First-principles data

compound, symmetry, case, functional, remark, result
Au3Ag5, P-6m2, -, DFT (PBEsol), -, mean density of states in a window of roughly ±0.4 eV centred on EF 0.297 states/eV per atom
Cd2SeTe(11-20) surface, P3m1, 6.6 Å slab, DFT-LDA, -, computed energy band gap 1.64 eV
Cu2GaAlO4, P-3m1, "point defect V_Ga⁰, simulation box of 32 atoms", DFT (PBEsol), doubtful, M_tot per cell 3 μ_B; max. atomic spin moment ms 0.232 μ_B
alpha-GeTe, R3m, "Au substituting for Ge, under -1.6% of biaxial strain in the (0001) plane, 25% Au", DFT (PBEsol), -, computed ε(lowest unoccupied) − ε(highest occupied) 0.000 eV
Ga2AsSb, R3m, "point defect Sn_Sb (site 2 of 2), sublattice concentration 1/8", r2SCAN meta-GGA, -, "lattice constant a 4.160 angstrom; c-axis length 41.19 angstrom; ⟨dNN⟩ (dopant site, 4-fold coordination) 2.583 angstrom; change in average atomic volume -0.221 %"
MnP-type NiGe(010) surface, -, 5.2 Å slab, DFT (PBEsol), -, ⟨dNN⟩ 2.308 angstrom; film thickness measured between the outermost atomic centers 3.327 angstrom; shortest interatomic distance 2.305 angstrom
PtAu(11-20) surface, P-6m2, 9.7 Å slab, DFT (PBEsol), -, ⟨dNN⟩ 2.683 angstrom; film thickness measured between the outermost atomic centers 8.499 angstrom; shortest interatomic distance 2.609 angstrom
AgCuGeSe3(010) surface, Cm, 4.1 Å slab, DFT (PBE), -, surface energy 0.19 J m-2